Computed values

Task: estimate the DFT (LDA) result for VGe2 (vanadium digermanide) in I4/mmm, #139.
Answer: DOS near E_F (about ±0.4 eV) 0.493 states/eV per atom

Task: estimate the r²SCAN+D3(BJ)-ATM result for neutral C(i) in ScCu5Ga7 in C2, #5 (periodic cell with 26 atoms).
Answer: DOS near E_F (about ±0.4 eV) 0.251 states/eV per atom

Q: What does r²SCAN+SOC give for neutral Vac(Zr) (site 1 of 2) in Hf3Zr2CN4 in R3m, #160 (periodic cell with 30 atoms)?
A: The DOS near E_F (about ±0.4 eV) is 0.234 states/eV per atom.

Task: estimate the rSCAN result for Ti7C2N5 in R-3m, #166.
Answer: DOS near E_F (about ±0.4 eV) 0.359 states/eV per atom

Q: What does PBEsol+SOC give for Lu substituting for Sc in Sc2NbPt9 in P4/mmm (1 in 4)?
A: The DOS near E_F (about ±0.4 eV) is 0.407 states/eV per atom.

Q: What does optPBE-vdW give for ScZr2Al in P4/mmm, #123?
A: The DOS near E_F (about ±0.4 eV) is 0.990 states/eV per atom.

Task: estimate the hybrid DFT (HSE06) result for neutral Ti(Hf) in HfTiMo2N2 in Pm, #6 (periodic cell with 24 atoms).
Answer: DOS near E_F (about ±0.4 eV) 0.355 states/eV per atom

Task: estimate the HSEsol result for Mg5AgZn2 in Fmmm, #69.
Answer: DOS near E_F (about ±0.4 eV) 0.275 states/eV per atom